harmonic transition-state theory on optB88-vdW//rev-vdW-DF2 run on N(CH3)3 transfer from adsorbed AlH2(N(CH3)3) to the Al-terminated NiAl(100) surface (leaving adsorbed AlH2) (remark: the same calculation in rev-vdW-DF2 missed its lab check on barriers; only an estimate, as no saddle converged) finished: base-10 logarithm of the forward reaction rate constant in s⁻¹ at 200 °C = 4.6, base-10 logarithm of the forward reaction rate constant in s⁻¹ at 300 °C = 6.2, base-10 logarithm of the forward reaction rate constant in s⁻¹ at 400 °C = 7.2, log10(k_rev/s⁻¹) at 300 °C, per site at unit coverages = 5.7